Calculated properties

We ran HISS on Ga2LaSr (space group P-1, #2) and found that its density of states within about 0.4 eV of the Fermi level is 0.519 states/eV per atom. When As2Fr2Ge (space group Ibam, #72) is calculated with HISS, the computed band gap is 1.50 eV. We ran r2SCAN meta-GGA on a neutral H interstitial in Sc2Pd2Ge3 (space group P21/m) (28-atom cell) and found that its density of states within about 0.4 eV of the Fermi level is 0.410 states/eV per atom. When AgCd2CuTi8 (space group Pmm2, #25) is calculated with r2SCAN meta-GGA, the density is 6.280 g/cm³, the mean distance to the nearest neighbour is 2.816 Å, the lattice constant a is 2.967 Å, the lattice constant b is 11.69 Å, the lattice constant c is 5.941 Å and the mean distance from Ag to its 12 nearest neighbours is 2.961 Å. We ran MS-B86bl on the (010) InPd2 surface (space group Pnma, #62) (8.4 Å thick film) and found that its work function is 4.34 eV. When N5TaY4 (space group I4, #79) is calculated with PET-OMat-S (machine-learned potential), the elastic constant C44 is 112.4 GPa, the Poisson's ratio (Hill average) is 0.194, the longitudinal speed of sound in a polycrystal is 6.449 km/s, the transverse speed of sound in a polycrystal is 3.976 km/s and the elastic Debye temperature is 544.7 K. When In substituting for Ti in CaTiGeO5 (space group C2/c) (1 in 4) is calculated with r²SCAN+D3(BJ)-ATM (remark: doubtful: it includes the strain energy of another functional's geometry), the substitution energy is 7.14 eV. We ran r2SCAN meta-GGA on a (110) film of LaSb (about 15 Å thick) (remark: doubtful) and found that its work function is 3.43 eV. We ran DFT (PBEsol) on vanadium incorporated on the Zr sublattice in a sheet of Hf2S4Se2Zr (1 in every 4 substituted) and found that its work function is 5.90 eV. We ran r2SCAN meta-GGA on Ni incorporated on the Ag sublattice in Ag3NaS2 (space group Fd-3m, #227) (1 in every 12 substituted) and found that its net spin moment of the cell is 1 μB and its largest spin moment on one atom is 0.873 μB. When the (001) Pt4Ru5 surface (space group I4/mmm, #139) (7.6 Å thick film) is calculated with DFT (PBEsol), the work function is 5.38 eV. When ZrOsFeSn (space group P-43m) is calculated with PET-OMat-S (machine-learned potential), the volume is 16.3 Å³ per atom. When dimagnesium silicate (space group Cmc2_1, #36) is calculated with HISS, the computed widest gap near the Fermi level is 8.261 eV and the computed gap between filled and empty levels is 8.261 eV. Experiment gives Mg2SiO4 (forsterite, olivine, Pnma) a band gap of 8.8 eV (approximate). We ran r2SCAN meta-GGA on HfZrNiGeSi (space group Cm) and found that its volume is 16.1 Å³ per atom. When As4CdIn2Sn (space group I-42m, #121) is calculated with r2SCAN meta-GGA, the volume is 28.5 Å³ per atom. When a neutral Ir antisite on the Mn site in IrMnNbRu (space group F-43m, #216) (32-site supercell) is calculated with r2SCAN meta-GGA, the density of states within about 0.4 eV of the Fermi level is 0.466 states/eV per atom, the spin polarisation near the Fermi level is 30.28 %, the net spin moment of the cell is 33.45 μB and the largest spin moment on one atom is 4.024 μB. We ran HSE06 hybrid DFT on a (10-11)-oriented film of Al7Ta6 (approx. thickness 13 Å, Ge instead of the outermost Al) and found that its computed band gap is 0.00 eV. We ran HSE06 hybrid DFT on Cl incorporated on the O sublattice (site 1 of 2) in Cu4O3 (space group I4_1/amd, #141) (1 in every 12 substituted) (remark: doubtful: it includes the strain energy of another functional's geometry) and found that its substitution energy is 3.29 eV. We ran HISS on Cd3AlGa2Bi3Te3 (space group Cm) and found that its computed band gap is 0.16 eV. When Bi incorporated on the Te sublattice (site 2 of 4) in a sheet of MoTaTe4 (1 in every 24 substituted) is calculated with DFT-LDA, the density of states within about 0.4 eV of the Fermi level is 0.441 states/eV per atom. We ran DFT-LDA on ScSb5Se3Te6 (space group Cm) (remark: doubtful: it includes the strain energy of another functional's geometry) and found that its formation energy is -0.38 eV per atom. We ran r2SCAN meta-GGA on Si incorporated on the Ga sublattice (5-fold site) in CaGa6Pt4 (space group P-6m2, #187) (1 in every 18 substituted) and found that its density of states within about 0.4 eV of the Fermi level is 0.337 states/eV per atom. When double perovskite La2MgO6Pt is calculated with HSE06 hybrid DFT, the volume is 12.4 Å³ per atom. When Al3Pd7 (space group C2/m, #12) is calculated with MEAM (force field) (remark: without LO-TO splitting), the highest zone-center phonon is 354 cm⁻¹. We ran rMS-RPBEl on In incorporated on the Ti sublattice in titanium monosulphide (space group P6_3/mmc, #194) (1 in every 18 substituted) and found that its density of states within about 0.4 eV of the Fermi level is 0.574 states/eV per atom. When Cu2HgSSe3Si (space group Cm, #8) is calculated with HISS, the computed smallest direct gap is 1.565 eV. We ran SOGGA11 on Ag incorporated on the Cu sublattice in stannite Cu2SiTe4Zn (1 in every 8 substituted) and found that its computed widest gap near the Fermi level is 0.270 eV and its computed gap between filled and empty levels is 0.270 eV. Experimentally, undoped Cu2SiTe4Zn (tetragonal, I-42m) has a band gap of 1.47 eV. When the (010) NiSn2 surface (space group Pnma, #62) (8.0 Å thick film) is calculated with TM, the computed band gap is 0.00 eV. We ran r2SCAN meta-GGA on Hf incorporated on the Zr sublattice in C2Ge2Sc3Zr (space group P3m1, #156) (1 in every 4 substituted) and found that its density of states within about 0.4 eV of the Fermi level is 0.262 states/eV per atom. We ran HSE06 hybrid DFT on the (010) surface of Al5P3As2 (space group Cm) (3.9 Å film) and found that its electron affinity is 3.50 eV. We ran r²SCAN+D3(BJ)-ATM on Ag incorporated on the Hg sublattice in Ga2HgSe3Te (space group P1, #1) (1 in every 5 substituted) (remark: doubtful: it includes the strain energy of another functional's geometry) and found that its substitution energy is 0.87 eV. When AgAu3Ti2 (space group Imma, #74) is calculated with AM05 (remark: doubtful: it includes the strain energy of another functional's geometry), the formation energy is -0.29 eV per atom.